DFT results

At the r²SCAN+rVV10 level, AgHg₂AlTe₄ (I4̄2m) shows a DOS-weighted average of E − E_VBM over occupied Te 5s states of -11.26 eV, a tellurium 5p occupation number per atom of 4.7 and a DOS-weighted average of E − E_VBM over occupied Te 5p states of -2.51 eV.